formula, space group, system, theory, result, experiment
ordered Ge0.5Si0.5O2, Fmmm, at 12 GPa, HSE06@PBE, calculated E_gap 6.62 eV, -
rubidium fluoride (RbF), P63/mmc, -, PBE, bulk elastic modulus 20 GPa, "RbF (rocksalt, Fm-3m): bulk modulus 26.2 GPa (293 K)"
stannic selenide (SnSe2), -, sheet, PBE0@PBE, CBM depth below vacuum 4.71 eV, -
zinc tin trioxide (ZnSnO3), C2/m, -0.8% isotropic strain within the (100) plane, PBE, "E_strain 0.958 meV atom⁻¹; average in-plane normal stress (+ tensile, − compressive) -1.352 GPa", -